DFT results

Formula  Case  Functional  Remark  Result
CH(ad) + O(ad) → C(ad) + OH(ad) on (211)-oriented Ir  -  RPBE//rev-vdW-DF2  -  activation barrier from the separately adsorbed reactants 1.54 eV
MIM structure with a monoclinic ZrO2(010) dielectric, TiN(001) electrodes and 5.5 × 10¹⁴ cm⁻² of excess O  N atom (bonded to 5 Ti at 2.01 to 2.40 Å and 1 La at 3.01 Å; bonded to the added La; in the electrode's outer plane) at La on Zr's site (2.8 Å into the monoclinic ZrO2(010) from the electrode's outer plane) in a stack  PBEsol ΔSCF on r²SCAN geometries  atoms' shifts narrowly missed their lab check; one small model of the interface; includes a wider rearrangement of the stack  core-level N 1s binding energy (from the Fermi level, calibrated to one measured line) 396.56 eV; core-level N 1s binding-energy shift (relative to the mean line inside the electrode without the defect) -0.84 eV; initial-state part of the N 1s shift (relative to the mean line inside the electrode without the defect) -0.69 eV; final-state (screening) part of the N 1s shift (relative to the mean line inside the electrode without the defect) -0.15 eV
beta-Si3N4  Zr-on-Si substitution (ZrSi), net spin 0 μB at charge 0 and 1 μB at charge -1  DD-r²SCAN  such values missed their lab check  vertical emission energy if radiative (electron capture at charge 0) 1.09 eV; vertical photoionization energy (electron release from charge -1) 2.88 eV; vertical emission energy if radiative (hole capture at charge -1) 4.08 eV; vertical photoionization energy (hole release from charge 0) 5.86 eV
CN adlayer on the N-terminated ε-TaN(10-11) surface  1.12 nm² cell  rev-vdW-DF2  not checked against measurements; at best metastable in rev-vdW-DF2; a forced packing, past saturation; lies above a mixture of thinner and denser layers in rev-vdW-DF2  mean formation energy per adsorbate (11.6 per nm², against CH4(g), NH3(g) and H2(g)) 2.66 eV
low-density amorphous InGaZnO4 (5.53 g/cm³)  In atom (bonded to 5 O; to 6 O without the defect; 2.58 Å from the defect) at an O vacancy holding one H (charge -1; as H on metal; the missing O was bonded to 3 In and 1 Ga; nearest metals Ga at 1.9 Å, In at 2.6 Å, In at 2.7 Å, In at 3.1 Å and Ga at 3.2 Å)  r2SCAN  not checked against measurements; a learned potential made the glass; metals trap two of the electrons, and in HSE06 such forms are almost never as stable as charge +1; includes a lasting rearrangement of the glass; without the cell's charged background, about 0.2 eV higher per unit of positive charge; with the core hole its sign may differ  initial-state In 1s binding-energy shift (relative to its element's mean in the defect-free film) 0.11 eV; initial-state In 1s binding-energy shift (relative to the same atom without the defect) 0.08 eV
gaseous InF  name: indium monofluoride  binary-encounter-Bethe (BEB) theory on Hartree-Fock orbitals with an ωB97M-V threshold  not checked against measurements  peak total electron-impact ionization cross section 4.89 Å²; electron energy at the peak of the ionization cross section 94 eV
the gas-phase ion-pair formation e⁻ + AlCpCl → AlCl⁺ + Cp⁻ + e⁻  -  ωB97M-V//ωB97X-D3(BJ)  not checked against measurements  thermochemical threshold energy at 0 K 8.96 eV
gas-phase reaction [YMe3]2 → 2 YMe3  -  CCSD(T)//PBE0-D3(BJ)  not checked against measurements  dissociation enthalpy at 298 K 236.4 kJ/mol